Within optB88-vdW, trigonal KBaVF₆ (P3m1) is found to have a largest on-site spin moment of 1.778 Bohr magnetons.

Within DFT-r2SCAN, tetragonal LaScZnIn (P4₂/mmc) is found to have a C33 of 66.72 GPa, a C44 of 31.75 GPa, a ν_VRH of 0.333, a longitudinal sound velocity vl (polycrystalline) of 3.755 km s⁻¹, a S-wave velocity of the polycrystalline material of 1.879 km s⁻¹ and a Debye temperature from elastic constants of 213.8 K.

orthorhombic TiTaW₂ (010) (Imm2) (4.5 Å slab) was studied in DFT-r2SCAN, where its average nearest-neighbor distance equals 2.617 Å, its slab thickness between the outermost nuclei equals 2.367 Å and its minimum nearest-neighbour distance equals 2.617 Å.

A neutral bismuth monovacancy in cubic ZrBi (P2₁3) (32 atoms/cell) was studied in BEEF-vdW, where its DOS within ~0.4 eV of EF equals 0.660 states/eV per atom.

rhombohedral Ta₂W₂Mo (R3̄m) was studied in DFT-HSE06, where its DOS within ~0.4 eV of EF equals 0.494 states/eV per atom.

Within MACE-MPA-0 (machine-learned potential), tin substituting for platinum in L12 TiPt₃ (Pm3̄m) (1 of 24 replaced) is found to have a ΔE_sub of 1.5 eV.

tetragonal ZrPd₅Zn₄ (110) (P4/mmm) (8.5 Å slab) was studied in DFT-r2SCAN (remark: doubtful), where its DOS within ~0.2 eV of EF equals 0.493 states/eV per atom.

Within MACE-MPA-0 (machine-learned potential), the (100) surface of CaAgAsO4 (I-4) (11.1 Å film) is found to have a surface energy γ of 0.5 J/m2.

tetragonal AuAg₁₂In₂Sn (P4mm) was studied in DFT-r2SCAN, where its lattice parameter along the a axis equals 4.200 Å and its lattice parameter c equals 16.52 Å.

A neutral Mo vacancy (site 2 of 3) in Zr2TiMo3N6 (P312) (36-atom cell, from the pure elements) was studied in SevenNet-0 (machine-learned potential), where its E_f equals 2.0 eV.

Within DFT-r2SCAN, neutral antisite tin on the iodine sublattice in tetragonal Cs₂SnCl₂I₂ (I4/mmm) (35 atoms/cell) is found to have a maximum change in position of a host atom of 0.191 Å.

Within DFT-PBEsol, L12 Fe₃Ge is found to have a lattice parameter along the a axis of 3.583 Å. As measured, it has a = 3.66 Å (cubic L1_2 (ε1)).

La6SbBi5 (C2/m) was studied in DFT-HSE06, where its DOS within ~0.4 eV of EF equals 0.111 states/eV per atom.

Within DFT-HSE06, an ultrathin sheet of CuF₃ is found to have a lattice parameter along the a axis of 5.025 Å and a vertical distance between the top and bottom atoms of 2.026 Å.

tetragonal LaGa₆ (101) (P4/nbm) (9.4 Å slab) was studied in DFT-PBEsol, where its average nearest-neighbor distance equals 2.568 Å, its slab thickness between the outermost nuclei equals 9.026 Å and its minimum nearest-neighbour distance equals 2.439 Å.

Within DFT-HSE06, a neutral Se vacancy (site 1 of 3) in La8P3Se5 (R-3m) (32-atom cell) is found to have a DOS within ~0.4 eV of EF of 0.370 states/eV per atom.

tetragonal Cs₂CuAuBr₆ (100) (I4/mmm) (15.1 Å slab) was studied in HISS+SOC, where its VBM depth below vacuum equals 7.0 eV.

Within HSE06+D3(BJ), bismuth substituting for tin (site 4 of 7) in tetragonal MgSn₇O₈ (I4mm) (1 of 14 replaced) (remark: doubtful) is found to have a ΔE_sub of 1.4 eV.

rhombohedral Pt₂Cu₃Al₂ (112̄0) (R3m) (5.5 Å slab) was studied in BEEF-vdW, where its electron work function equals 4.7 eV.

monoclinic Mg₆STe₅ (C2/m) was studied in PET-OMat-S (machine-learned potential), where its Voigt–Reuss–Hill shear modulus equals 32.95 GPa, its isotropic Young's modulus in the Voigt–Reuss–Hill (VRH) scheme equals 80.37 GPa, its maximum zone-centre phonon frequency ω_max of the modelled cell equals 288.7 cm^-1, its ν_VRH equals 0.220, its longitudinal sound velocity vl (polycrystalline) equals 4.522 km s⁻¹ and its S-wave velocity of the polycrystalline material equals 2.711 km s⁻¹.

orthorhombic Hf₄Zn₅GaAl₆ (Fmmm) (intermediate pair) was studied in DFT-HSE06 (remark: doubtful: the average over energy may be far from the value at the Fermi level itself, and can even change the other way), where its DOS within ~0.4 eV of EF equals 0.229 states/eV per atom.

rhombohedral VMo₄ (R3̄m) was studied in DFT-PBEsol, where its lowest Γ-point phonon frequency excluding acoustic modes (imaginary reported as negative) equals 211.8 cm^-1.

A neutral indium monovacancy in tetragonal ordered In₀.₅Ga₀.₅BN₂ (I4̄2m) (32 atoms/cell) was studied in DFT-r2SCAN, where its total spin magnetic moment of the cell equals 3 Bohr magnetons and its largest on-site spin moment equals 0.507 Bohr magnetons.

Within BEEF-vdW, tetragonal Pd₅Ni (110) (P4/mmm) (5.8 Å slab) is found to have a DOS within ~0.2 eV of EF of 1.712 states/eV per atom, a degree of spin polarisation around EF of -44.89 % and a largest on-site spin moment of 0.940 Bohr magnetons.